Simulation summary

| Formula | System | Functional | Remark | Log10 of the equilibrium fractional coverage by the intact molecule, ignoring reactions (400 °C) |
|---|---|---|---|---|
| amorphous SiO2 with 4.1 OH/nm² | MoCl5 adsorbed on a full inhibitor layer of benzotriazole (bound by benzotriazole + OH* → C6H4N3* + H2O; 2.1 per nm²), less one molecule per cell,, 10 Pa gas pressure, 1.45 nm² cell | transition-state theory on optB88-vdW//r2SCAN+rVV10 | not checked against measurements; one patch of a glass that a learned potential made; the reference layer relaxed to a lower form; the slab has a lower form; with estimated vibrations | -5.7 |